strontium arsenide SrAs (P6̄m2, No. 187) by r2SCAN+rVV10 and r2SCAN => maximum e33 over all directions 0.18 C/m², highest longitudinal piezoelectric charge constant d 3.8 pC/N, max. shear d coefficient 7.5 pC/N, hydrostatic charge coefficient dh (absolute value) 0.0 pC/N, longitudinal g_max 44.6 mV m/N, highest thickness coupling coefficient k_t² 0.4 %
Hf3GeO8 (I-42m) by r²SCAN => maximum e33 over all directions 2.35 C/m², highest longitudinal piezoelectric charge constant d 65.0 pC/N, max. shear d coefficient 165 pC/N, hydrostatic charge coefficient dh (absolute value) 0.0 pC/N, longitudinal g_max 149 mV m/N, highest thickness coupling coefficient k_t² 8.9 %
SnP₂Se₆ (R3, No. 146) by r2SCAN+rVV10 and r2SCAN => maximum e33 over all directions 0.10 C/m², highest longitudinal piezoelectric charge constant d 2.0 pC/N, max. shear d coefficient 14.2 pC/N, hydrostatic charge coefficient dh (absolute value) 0.7 pC/N, longitudinal g_max 18.7 mV m/N, highest thickness coupling coefficient k_t² 0.1 %
barium zinc fluoride Ba₄Zn₃F₁₄ (P6̄2m, No. 189) by r²SCAN => maximum e33 over all directions 0.32 C/m², highest longitudinal piezoelectric charge constant d 5.7 pC/N, max. shear d coefficient 11.4 pC/N, hydrostatic charge coefficient dh (absolute value) 0.0 pC/N, longitudinal g_max 53.1 mV m/N, highest thickness coupling coefficient k_t² 0.9 %
BaCuSe₂O₆ (Pmn2₁, No. 31) by r2SCAN and HSE06 => maximum e33 over all directions 0.47 C/m², highest longitudinal piezoelectric charge constant d 5.6 pC/N, max. shear d coefficient 13.1 pC/N, hydrostatic charge coefficient dh (absolute value) 4.8 pC/N, longitudinal g_max 65.1 mV m/N, highest thickness coupling coefficient k_t² 2.8 %
defect chalcopyrite cadmium gallium sulfide by r²SCAN => maximum e33 over all directions 0.26 C/m², highest longitudinal piezoelectric charge constant d 4.2 pC/N, max. shear d coefficient 9.3 pC/N, hydrostatic charge coefficient dh (absolute value) 0.0 pC/N, longitudinal g_max 53.5 mV m/N, highest thickness coupling coefficient k_t² 1.0 %
CaVSi4O11 (Pna21) by r2SCAN+U and HSE06 => maximum e33 over all directions 0.25 C/m², highest longitudinal piezoelectric charge constant d 2.3 pC/N, max. shear d coefficient 2.8 pC/N, hydrostatic charge coefficient dh (absolute value) 0.9 pC/N, longitudinal g_max 53.4 mV m/N, highest thickness coupling coefficient k_t² 1.1 %
GaZn₂O₂N (Cmc2₁, No. 36) by r²SCAN => maximum e33 over all directions 0.92 C/m², highest longitudinal piezoelectric charge constant d 5.6 pC/N, max. shear d coefficient 8.9 pC/N, hydrostatic charge coefficient dh (absolute value) 0.9 pC/N, longitudinal g_max 54.8 mV m/N, highest thickness coupling coefficient k_t² 3.1 %
Zn₄TeSe₃ (P4̄3m, No. 215) by r2SCAN+rVV10 and r2SCAN => maximum e33 over all directions 0.01 C/m², highest longitudinal piezoelectric charge constant d 0.1 pC/N, max. shear d coefficient 0.2 pC/N, hydrostatic charge coefficient dh (absolute value) 0.0 pC/N, longitudinal g_max 1.2 mV m/N, highest thickness coupling coefficient k_t² 0.0 %
ScAgP₂O₇ (C2, No. 5) by r²SCAN => maximum e33 over all directions 0.49 C/m², highest longitudinal piezoelectric charge constant d 10.2 pC/N, max. shear d coefficient 26.7 pC/N, hydrostatic charge coefficient dh (absolute value) 0.3 pC/N, longitudinal g_max 92.1 mV m/N, highest thickness coupling coefficient k_t² 1.3 %
low-temperature argyrodite Cu₈GeS₆ by r²SCAN => maximum e33 over all directions 1.42 C/m², highest longitudinal piezoelectric charge constant d 33.9 pC/N, max. shear d coefficient 43.2 pC/N, hydrostatic charge coefficient dh (absolute value) 12.8 pC/N, longitudinal g_max 149 mV m/N, highest thickness coupling coefficient k_t² 12.0 %
copper beryllium tin selenide Cu₂BeSnSe₄ (I4̄, No. 82) by r²SCAN => maximum e33 over all directions 0.10 C/m², highest longitudinal piezoelectric charge constant d 1.2 pC/N, max. shear d coefficient 2.3 pC/N, hydrostatic charge coefficient dh (absolute value) 0.0 pC/N, longitudinal g_max 10.3 mV m/N, highest thickness coupling coefficient k_t² 0.1 %